Computed values

Measurements on GeS2 (phase not stated) find a band gap of 3.4 eV.
Q: What does rev-vdW-DF2 give for orthorhombic GeS<sub>2</sub> (Ibam, no. 72)?
A: The theoretical band gap is 1.6 eV.

Q: What does G0W0 with spin-orbit coupling give for rhombohedral thallium hafnium telluride (Tl<sub>4</sub>HfTe<sub>4</sub>) (R-3, no. 148)?
A: The theoretical band gap is 0.8 eV.